Crystal & System & Theory & Remark & Result \\
\hline
amorphous InGaZnO₄ with 6.9 OH/nm² & band of the scissor of SiH2 bonded to two O (one mode per cell) at the reacting site after the step O-H* + O-SiH2(NHtBu)* → (O)2SiH2* + tBuNH2 (earlier: SiH2(NHtBu)2 binds at O-H and loses NHtBu as tBuNH2), 1.2 nm² cell & r2SCAN+rVV10 & not checked against measurements; one small patch, and a learned potential made the glass; the product may have lower forms & IR band intensity per simulation cell (electric field along the surface normal) 50 km/mol \\
α-cristobalite SiO2(101) with 4.9 single silanols per nm² & band of the symmetric C-H stretch of CH3 bonded to C (2 modes per cell) at the reacting site after the step O-H* + Ru(EtCp)(dmpd) → O-Ru(dmpd)* + EtCpH (dmpd = 2,4-dimethylpentadienyl), 1.6 nm² cell & rev-vdW-DF2 & not checked against measurements; the product may have lower forms & IR band intensity per simulation cell (electric field along the surface normal) 11 km/mol \\
β-Si₃N₄(0001) covered with OH (6.0 nm⁻²) and NH (6.0 nm⁻²) & band of the Si-O stretch of OH bonded to Si (mixed with the antisymmetric Si-N stretch of NH bonded to two Si; the lower in wavenumber of 2 such; 6 modes per cell), 1.5 nm² cell & PBEsol & not checked against measurements; rough, from few k-points & sum of the two in-plane components of the infrared intensity per cell 1200 km/mol \\
Si(111) with adsorbed H covering the rest of the surface & band of the antisymmetric deformation of SiH3 bonded to Si (2 modes per cell) at the reacting site after the step Si2H6(g) → Si2H5* + H* (at two neighbouring top atoms (bare Si and bare Si)), 1.2 nm² cell & r2SCAN+rVV10 & not checked against measurements; the product may have lower forms & IR band intensity per simulation cell (electric field along the surface normal) 40 km/mol \\
OH-covered monoclinic HfO₂(-111) (2.3 terminal OH nm⁻², 2.3 bridging OH nm⁻²) & band of the bend of CH bonded to two C and Hf (mixed with the C-C stretch of CH bonded to two C and Hf; the 4th highest in wavenumber of 6 such; 4 modes per cell) at the reacting site after the step O-H* + HfCp2Cl2 → O-Hf(C5H5)2Cl* + HCl, 1.3 nm² cell & r2SCAN+rVV10 & not checked against measurements; the product may have lower forms & IR band intensity per simulation cell (electric field along the surface normal) 13 km/mol \\
hydroxylated α-Al₂O₃(0001) (15.3 bridging OH/nm²) & band of the bend of OH bonded to three Al (the higher in wavenumber of 2 such; one mode per cell) at the reacting site after the step O-SiMe3* + Al2Me6 → O-Al2Me5* + SiMe4 (earlier: SiMe3(NMe2) binds at O-H and loses NMe2 as HNMe2), 1.4 nm² cell & PBEsol & not checked against measurements; the product may have lower forms; rough, from few k-points & sum of the two in-plane components of the infrared intensity per cell 92 km/mol \\